## CdNa2F4 in Pbam, no. 55
r2SCAN shifted to the HSE06 gap results
direct absorption onset at α = 1 μm⁻¹: 6.80 eV
calculated energy difference ΔE (absorption onset minus band gap): 0.70 eV
direct absorption onset at α = 10 μm⁻¹: 7.39 eV
direct contribution to the absorption coefficient at 589 nm: 0.00 per μm
ideal solar conversion efficiency of a 0.5 micron thick PV cell without phonon-assisted absorption: 0.0 %